Calculations on the elementary step CNH2* + * → CNH* + H* on Ir(111) with RPBE//rev-vdW-DF2 yield an activation barrier relative to the adsorbed reactant of 1.55 eV.
Calculations on substitutional P on one S site with an adjacent S vacancy on the opposite side of free-standing monolayer 2H-MoS2 with r²SCAN+rVV10 + spin-orbit coupling (remark: such values missed their lab check) yield a (+/0) thermodynamic transition level above the valence band edge of 0.02 eV, a (+/0) thermodynamic transition level below the conduction band edge of 1.71 eV, an ε(+1/0) vs. vacuum of -6.11 eV, a (0/-) thermodynamic transition level above the valence band edge of 0.92 eV, a (0/-) thermodynamic transition level below the conduction band edge of 0.81 eV and an ε(0/-1) vs. vacuum of -5.20 eV.
With PBE0-D3(BJ)//ωB97X-D3(BJ), we obtain for the process C2F5I(g) + e⁻ → C2F5(g) + I⁺(g) + 2e⁻ (parent molecule: pentafluoroiodoethane) a thermochemical threshold at 0 K of 12.50 eV.
Calculations on CH3CCHC* dissociation to CH2CCHC* + H* on the IrAl(110) surface exposing both Al and Ir with rev-vdW-DF2 yield a dTS(C-H), breaking bond of 1.41 Å, a ν‡ (magnitude of the imaginary frequency, fixed slab) of 451 1/cm, a net Bader charge of the adsorbate at the transition state of -1.41 e and a ΔE_ZPE‡ for the forward reaction of -0.11 eV.
With r²SCAN+rVV10, we obtain for polar orthorhombic (Pca21) ZrO2 with C on 3.12% of the cation sites (stress-free, one quasi-random Zr31CO64 cell, uniform polarization reversal through the tetragonal structure) (remark: not checked against measurements) a transition-state energy for polarization switching, relative to the initial polar state of 80.2 meV per formula unit, an energy of the switched state relative to the initial state, with the dopant sites unchanged of 0.0 meV per formula unit and a Ps = ΔP/2 along the c axis of 51.1 μC/cm².
Calculations on the gas-phase dissociative ionization e⁻ + Mo(EtCp)(CO)(NO) → Mo(CO)(NO) + EtCp⁺ + 2 e⁻ with r²SCAN-D4//ωB97X-D3(BJ) (remark: not checked against measurements; the double hybrid and the other functionals disagree; a ground state's spin is unsure) yield a thermochemical threshold at 0 K of 12.07 eV.
Calculations on a substitutional fluorine impurity (F_O) in amorphous InGaZnO4 (at an O site originally bonded to In at 2.06 Å, Zn at 2.16 Å, In at 2.21 Å, In at 2.24 Å, Fermi level at the conduction band minimum, against ½F2 and ½O2) with DD-PBE0 (remark: a learned potential made the glass; not checked against measurements; one site in one model) yield a formation energy in charge state +1 of -0.53 eV.
Calculations on the reaction Co(Me-amd)* → Co(CH3NC(CH3)NCH2)* + H* on Co(0001) (Me-amd: N,N'-dimethylacetamidinate) with rev-vdW-DF2 (remark: this method missed its lab check) yield an activation barrier relative to the adsorbed reactant of 0.58 eV.
Calculations on the fragmentation Ta(CH3)(NH3)Cl2(a) → Ta(NH3)Cl2(a) + CH3(a) on (10-11)-oriented ε-TaN with nitrogen termination with optB88-vdW//rev-vdW-DF2 (remark: the same calculation in rev-vdW-DF2 missed its lab check) yield an activation barrier relative to the adsorbed reactant of 0.38 eV.
Calculations on Ni(111) (FM state) with Sn on one Ni site 2.0 Å deep with r²SCAN+rVV10 on rescaled rev-vdW-DF2 geometries (remark: the same calculation in rev-vdW-DF2 missed its lab check on pure metals) yield a substitution energy (Sn taken from solid α-Sn, Ni returned to ferromagnetic solid Ni) of 0.20 eV and a segregation energy E_seg with respect to the same type of site at a depth of 4.0 Å (negative if this site is favoured) of 0.04 eV.
Calculations on cleavage along the (010) plane of HfO2 in P2_1/c (monoclinic baddeleyite phase, a < b < c, β = 100°, cleaved between atomic layers 0.08 Å apart, both surfaces O-terminated) with r²SCAN (remark: not checked against measurements) yield an unrelaxed cleavage energy (total for both faces) of 6.36 J/m2, an ideal cleavage strength (rigid separation) of 47.0 GPa, a separation δ at maximum traction of 0.55 Å and a rigid separation energy per cut bond of 1.32 eV.
Calculations on an O atom (bonded to 1 In, 1 Ga and 2 Zn; 3.23 Å from the defect) at an O vacancy holding one H (charge +1; as H on metal; the missing O was bonded to 1 In and 3 Zn; nearest metals Zn at 1.9 Å, Zn at 1.9 Å, Zn at 1.9 Å, In at 2.4 Å and Zn at 3.4 Å) in amorphous 1:1:4 indium-gallium-zinc oxide with r²SCAN (remark: such values missed their lab check; a learned potential made the glass) yield a NQCC C_Q for ¹⁷O of 4.30 MHz and an EFG asymmetry parameter η of 0.29.
With scalar-relativistic LDA, we obtain for an isolated pair of neutral Mg and Tl atoms (lowest electronic state found, relative to the separate atoms) (remark: not checked against measurements) a pair interaction energy at an interatomic distance of 0.6 Å of 808.9 eV, a pair interaction energy at an interatomic distance of 0.7 Å of 482.5 eV and a pair interaction energy at an interatomic distance of 0.8 Å of 303.0 eV.
Calculations on gaseous BMe3(NMe3) (name: trimethyl(trimethylamine)boron) with r²SCAN-D4//ωB97X-D3(BJ) (remark: not checked against measurements) yield an ionisation energy (vertical) of 8.95 eV and an adiabatic ionization energy (AIE) of 7.88 eV.
With r²SCAN + a Boltzmann size-effect model, we obtain for B2 AlSc ((001) single crystal, transport along [100], fully diffuse surface scattering (p = 0)) (remark: not checked against measurements; its bulk resistivity comes from a calculation that missed its lab check) a thin-film resistivity at 295 K and 5 nm thickness of 30.7 μΩ-cm, a thin-film resistivity at 295 K and 10 nm thickness of 23.0 μΩ-cm and a thin-film resistivity at 295 K and 20 nm thickness of 18.7 μΩ-cm.
Calculations on N in place of O in the a-HfO2 stack between Ti3AlC(001) electrodes (interface #1, 1.6 Å from the electrode's outermost atomic layer, first shell of 1 Al and 2 Hf, 7.2×10¹³/cm²) with LAK (remark: one site in one model; not checked against measurements) yield an E^f at EF of the metal electrode, vs. N2 and O2 molecules of 2.98 eV.